DFT results

amorphous In-Ga-Zn oxide (In:Ga:Zn = 3:2:1), metal with a share of the trapped electrons at interstitial H (charge -1; with two electrons trapped on metals); HSE06 ΔSCF on r2SCAN geometries (remark: not checked against measurements; a learned potential made the glass; most sites may ionize in a larger cell; some sites include a lasting rearrangement of the glass; most sites are probably less stable than at charge +1); scatter (1σ) of the core-level In 3d binding-energy shift (over 45 sites where that is In) 0.25 eV
amorphous In-Zn-O with In:Zn = 1:1, metal atom (of those within 4 Å) whose 1s level changes most at interstitial H (charge +1); HSE06 ΔSCF on r2SCAN geometries (remark: not checked against measurements; a learned potential made the glass; some sites include a lasting rearrangement of the glass); scatter (1σ) of the core-level In 3d binding-energy shift (over 14 sites where that is In) 0.16 eV